Calculated properties

Q: What does r2SCANh give for orthorhombic ordered Hg0.4Zn0.6S in #44 (remark: without LO-TO splitting)?
A: The top zone-centre optical mode is 328 1/cm.

Task: estimate the r2SCANh result for MgGa2SiAs4 in I-42m (remark: without LO-TO splitting).
Answer: top zone-centre optical mode 392 1/cm

Q: What does PBE0 give for rhombohedral SrAl2O(BO3)2 in #155 (remark: without LO-TO splitting)?
A: The top zone-centre optical mode is 1305 1/cm.

Q: What does r2SCAN+U give for rhombohedral NaBiFeNbO6 in #146 (remark: without LO-TO splitting)?
A: The top zone-centre optical mode is 809 1/cm.